Calculations on a Si dangling bond (backed by three Si, a model of the Pb1 centre) (charge +1; 1.4 Å into the Si from the interface; nearest its centre are Si at 0.0 Å, Si at 2.3 Å and Si at 2.3 Å) in a stack of (001)Si/SiO2 structure (model no. 2) with PBEsol on HSE06 geometries (remark: atoms' shifts narrowly missed their lab check; one small model of the interface) yield an initial-state Si 2p binding-energy shift caused by the defect (one atom 0.0 Å from the defect's centre) of 1.36 eV, an initial-state Si 2p binding-energy shift caused by the defect (one atom 2.3 Å from the defect's centre, the lower in value of 2 sorts there) of 0.55 eV, an initial-state Si 2p binding-energy shift caused by the defect (one atom 2.3 Å from the defect's centre, the higher in value of 2 sorts there) of 0.66 eV, an initial-state Si 2p binding-energy shift caused by the defect (one atom 2.4 Å from the defect's centre) of 0.50 eV, an initial-state O 1s binding-energy shift caused by the defect (mean over 3 atoms 3.3 Å from the defect's centre) of 0.42 eV and an initial-state Si 2p binding-energy shift caused by the defect (one atom 3.3 Å from the defect's centre) of 0.58 eV.